uncovered monoclinic HfO2 (-111), ligand transfer O* + GeF4 → O-GeF3* + F*, which hands F to a top Hf atom (originally bonded to 6 O), lateral cell area of 1.31 nm² / transition-state theory on r2SCAN+rVV10 (remark: not checked against measurements; a higher saddle may lie on the way; the saddle covers only a later part of the step) / log10 of the rate constant (s⁻¹) from the adsorbed state at 150 °C 12.0
unpassivated, adsorbate-free Si(001) surface, 2×1, reaction SnH4(g) → SnH3* + H* (dissociative adsorption) at neighbouring atoms of two dimers in one row (bare Ge and bare Ge), 2.36 nm² slab cell / transition-state theory on rev-vdW-DF2//r2SCAN+rVV10 (remark: r2SCAN+rVV10 missed its lab check on barriers; a barrierless path may exist; a state with two lone dangling bonds may have a lower, spin-polarized form) / log10 of the rate constant in s⁻¹ from the adsorbed state at 800 °C 10.3 / log10 of the rate constant in s⁻¹ from the adsorbed state at 1000 °C 10.5
(101)-oriented alpha-cristobalite SiO2 with a silanol number of 4.9 OH/nm2 (all single silanols), reaction O-Zr(C5H5)(OH)2* + H2O → O-Zr(OH)3* + CpH (co-reactant's ligand exchange; following O-H* + ZrCp(NMe2)3 → O-Zr(C5H5)(NMe2)2* + HNMe2 and then O-Zr(C5H5)(NMe2)2* + H2O → O-Zr(C5H5)(NMe2)(OH)* + HNMe2 and then O-Zr(C5H5)(NMe2)(OH)* + H2O → O-Zr(C5H5)(OH)2* + HNMe2; the grafted Zr is bonded to one O of the surface), periodic cell with a 1.63 nm² cross section / transition-state theory on r2SCAN+rVV10 (remark: this method missed its lab check on barriers; a higher saddle may lie on the way; a lower path may exist) / log10 of the rate constant (s⁻¹) for reaction from the adsorbed state at 300 °C 4.7 / log10 of the rate constant (s⁻¹) for reaction from the adsorbed state at 400 °C 5.9
otherwise clean GaP(110), reaction CH3* → CH2* + H* (decomposition of an adsorbed fragment; the group's H moves to a surface P atom that is three or more bonds from its site, and its C atom bonds to a surface Ga atom that is two bonds from its site) at two bonded surface atoms (Ga-CH3 and P-H), periodic cell with a 1.25 nm² cross section / transition-state theory on RPBE//r2SCAN+rVV10 (remark: r2SCAN+rVV10 missed its lab check on barriers) / log₁₀[k(400 °C)/s⁻¹] for the barrier-crossing step -8.4 / log₁₀[k(550 °C)/s⁻¹] for the barrier-crossing step -4.7 / log₁₀[k(700 °C)/s⁻¹] for the barrier-crossing step -2.0
clean GaAs(001) beta2(2x4), reaction PH2C(CH3)3(g) → PHC(CH3)3* + H* (dissociative adsorption) at the two atoms of one dimer (bare As and bare As), dimer of the uppermost layer, lateral cell area of 2.55 nm² / transition-state theory on ωB97M-V//r2SCAN+rVV10 (remark: r2SCAN+rVV10 missed its lab check on barriers; the adsorbed state is at another site) / log10 of the rate constant in s⁻¹ from the adsorbed state at 400 °C -2.5 / log10 of the rate constant in s⁻¹ from the adsorbed state at 550 °C 0.3 / log10 of the rate constant in s⁻¹ from the adsorbed state at 700 °C 2.2
clean silicon (111) surface with a 2×2 array of adatoms, reaction Sb(CH3)3(g) → Sb(CH3)2* + CH3* (dissociative adsorption; Sb(CH3)2 goes to the Si rest atom and CH3 to the Si adatom) at an adatom and the nearest rest atom (bare Si and bare Si), 1.54 nm² slab cell / transition-state theory on HSE06-D3(BJ)//r2SCAN+rVV10 (remark: r2SCAN+rVV10 missed its lab check on barriers; a spin crossing wasn't calculated; the path was followed in a higher electronic state; the surface has already gained unpaired spins) / log10 of the rate constant in s⁻¹ from the adsorbed state at 400 °C 4.4 / log10 of the rate constant in s⁻¹ from the adsorbed state at 600 °C 6.4 / log10 of the rate constant in s⁻¹ from the adsorbed state at 800 °C 7.6 / log10 of the rate constant in s⁻¹ from the adsorbed state at 1000 °C 8.5
Ge(111):H (1 H per top Ge), etch step (*Ge)GeH3 + HF(g) + H2O(g) → *GeH + GeH3F(g) + H2O(g) (HF breaking the last Ge-Ge back bond, with H2O as the proton's relay), periodic slab with a lateral area of 1.25 nm² / transition-state theory on HSE06-D3(BJ)//r2SCAN+rVV10 (remark: r2SCAN+rVV10 missed its lab check on barriers) / log10 of the rate constant in s⁻¹ for reaction from the adsorbed state at 25 °C -17.7 / log10 of the rate constant in s⁻¹ for reaction from the adsorbed state at 250 °C -5.9 / log10 of the rate constant in s⁻¹ for reaction from the adsorbed state at 600 °C 0.3
InF3 (01-12) surface, ligand transfer F* + GaCl3 → Cl* + GaFCl2, which hands Cl to a top In atom (originally bonded to 6 F), lateral cell area of 1.17 nm² / transition-state theory on r2SCAN+rVV10 (remark: this method missed its lab check on barriers; a higher saddle may lie on the way; the products lie above the transition state) / log10 of the rate constant (s⁻¹) from the adsorbed state at 150 °C 2.9 / log10 of the rate constant (s⁻¹) from the adsorbed state at 250 °C 4.6 / log10 of the rate constant (s⁻¹) from the adsorbed state at 350 °C 5.8
bare Rh(111), reaction Pt(MeCp)Me3 → Pt(MeCp)Me2* + Me* (dissociative adsorption), 0.99 nm² cell / transition-state theory on rev-vdW-DF2//r2SCAN+rVV10 (remark: r2SCAN+rVV10 missed its lab check on barriers; a barrierless path may exist; a lower path may exist; its electronic state is in doubt; r2SCAN+rVV10's magnetism here may be an artefact) / log10 of the rate constant in s⁻¹ from the adsorbed state at 100 °C 6.0 / log10 of the rate constant in s⁻¹ from the adsorbed state at 200 °C 7.5 / log10 of the rate constant in s⁻¹ from the adsorbed state at 300 °C 8.4 / log10 of the rate constant in s⁻¹ from the adsorbed state at 400 °C 9.0
otherwise clean GaAs(110) surface, reaction H* + H* → H2(g) (recombinative desorption) at two bonded surface atoms (Ga-H and Bi-H), 1.35 nm² slab cell / transition-state theory on rev-vdW-DF2//r2SCAN+rVV10 (remark: r2SCAN+rVV10 missed its lab check on barriers) / lg(k/s⁻¹) at 400 °C 8.5 / lg(k/s⁻¹) at 550 °C 9.3 / lg(k/s⁻¹) at 700 °C 9.8
β-Si3N4(0001) with 6.0 NH2 and 6.0 NH per nm², reaction N-H* + ScCp3 → N-Sc(C5H5)2* + CpH (first ligand exchange), 1.50 nm² cell / transition-state theory on r2SCAN+rVV10 (remark: this method missed its lab check on barriers) / log10 of the rate constant (s⁻¹) for reaction from the adsorbed state at 100 °C -6.2 / log10 of the rate constant (s⁻¹) for reaction from the adsorbed state at 200 °C -2.2 / log10 of the rate constant (s⁻¹) for reaction from the adsorbed state at 300 °C 0.4 / log10 of the rate constant (s⁻¹) for reaction from the adsorbed state at 400 °C 2.3
3C-SiC(001)-2×1 with H on all other surface sites, reaction BH3(g) → BH2* + H* (dissociative adsorption) at the two atoms of one dimer (bare Si and bare Si), 1.52 nm² slab cell / transition-state theory on RPBE//r2SCAN+rVV10 (remark: r2SCAN+rVV10 missed its lab check on barriers) / log10 of the rate constant in s⁻¹ from the adsorbed state at 1100 °C 11.8 / log10 of the rate constant in s⁻¹ from the adsorbed state at 1350 °C 11.9 / log10 of the rate constant in s⁻¹ from the adsorbed state at 1600 °C 12.0
wurtzite-phase ZnO(10-10) carrying 3.0 terminal OH/nm², 3.0 bridging OH/nm² and 3.0 H2O/nm², reaction O-H* + InMe3 → O-InMe2* + CH4 (first ligand exchange), 1.34 nm² slab cell / transition-state theory on r2SCAN+rVV10 (remark: this method missed its lab check on barriers; other bonds change too) / log10 of the rate constant in s⁻¹ from the adsorbed state at 100 °C 6.5 / log10 of the rate constant in s⁻¹ from the adsorbed state at 200 °C 7.9 / log10 of the rate constant in s⁻¹ from the adsorbed state at 300 °C 8.8 / log10 of the rate constant in s⁻¹ from the adsorbed state at 400 °C 9.5
bare r-TiO2(110) (r = rutile), ligand transfer O* + Hacnac → O-H* + acnac* (acnac = 4-iminopent-2-en-2-olate), which hands acnac to a top Ti atom (originally bonded to 5 O), lateral cell area of 1.15 nm² / transition-state theory on HSE06-D3(BJ)//r2SCAN+rVV10 (remark: not checked against measurements; sensitive to the slab's thickness) / log10 of the rate constant (s⁻¹) from the adsorbed state at 150 °C 6.7 / log10 of the rate constant (s⁻¹) from the adsorbed state at 250 °C 7.8 / log10 of the rate constant (s⁻¹) from the adsorbed state at 350 °C 8.6
adsorbate-free W(110), reaction C5H5* → C5H4* + H* (ligand's decomposition on a metal; following CpH → C5H5* + H), 1.13 nm² slab cell / transition-state theory on rev-vdW-DF2//r2SCAN+rVV10 / lg(k/s⁻¹) at 100 °C 3.1 / lg(k/s⁻¹) at 200 °C 5.3 / lg(k/s⁻¹) at 300 °C 6.8 / lg(k/s⁻¹) at 400 °C 7.8
bare Ir(111), reaction OMe* → O* + CH3* (ligand's decomposition on a metal; following MeOH → OMe* + H), 1.02 nm² cell / transition-state theory on rev-vdW-DF2//r2SCAN+rVV10 (remark: not checked against measurements) / log10 of the rate constant in s⁻¹ from the start of the path at 100 °C -4.5 / log10 of the rate constant in s⁻¹ from the start of the path at 200 °C -0.8 / log10 of the rate constant in s⁻¹ from the start of the path at 300 °C 1.6 / log10 of the rate constant in s⁻¹ from the start of the path at 400 °C 3.4
clean Y2O3(111), bixbyite (D5_3) structure, ligand transfer O* + NbCl5 → O-NbCl4* + Cl*, which hands Cl to a top Y atom (originally bonded to 5 O), lateral cell area of 1.94 nm² / transition-state theory on HSE06-D3(BJ)//r2SCAN+rVV10 (remark: not checked against measurements; a higher saddle may lie on the way; the ligand ends on another atom) / log10 of the rate constant (s⁻¹) from the adsorbed state at 150 °C -6.0 / log10 of the rate constant (s⁻¹) from the adsorbed state at 250 °C -2.4 / log10 of the rate constant (s⁻¹) from the adsorbed state at 350 °C 0.0
H-covered In0.25Ga0.75N(0001) surface, reaction H* + H* → H2(g) (recombinative desorption) at two neighbouring top atoms (Ga-H and Ga-H), three out of four top-layer atoms carry H, 1.11 nm² simulation cell / transition-state theory on r2SCAN+rVV10 (remark: this method missed its lab check on barriers; one random arrangement of the alloy) / lg(k/s⁻¹) at 700 °C 2.2 / lg(k/s⁻¹) at 900 °C 4.4 / lg(k/s⁻¹) at 1100 °C 5.9
HfF4(100), ligand transfer F* + AlCl2(CH3) → Cl* + AlFCl(CH3), which hands Cl to a top Hf atom (originally bonded to 6 F), 1.52 nm² cell / transition-state theory on r2SCAN+rVV10 (remark: this method missed its lab check on barriers; the products lie above the transition state) / log10 of the rate constant of crossing the barrier in s⁻¹ from the start of the path, 150 °C 11.1 / log10 of the rate constant of crossing the barrier in s⁻¹ from the start of the path, 250 °C 11.2 / log10 of the rate constant of crossing the barrier in s⁻¹ from the start of the path, 350 °C 11.4
clean AlN(0001) slab with Al adatoms in 2×2 periodicity, reaction B(C2H5)3(g) → B(C2H5)2* + C2H5* (dissociative adsorption; B(C2H5)2 goes to the Al adatom and C2H5 to the Al rest atom) at an adatom and the nearest rest atom (bare Al and bare Al), periodic cell with a 1.00 nm² cross section / transition-state theory on HSE06-D3(BJ)//r2SCAN+rVV10 (remark: r2SCAN+rVV10 missed its lab check on barriers) / log10 of the rate constant (s⁻¹) for reaction from the adsorbed state at 1100 °C 10.8 / log10 of the rate constant (s⁻¹) for reaction from the adsorbed state at 1350 °C 11.2 / log10 of the rate constant (s⁻¹) for reaction from the adsorbed state at 1600 °C 11.5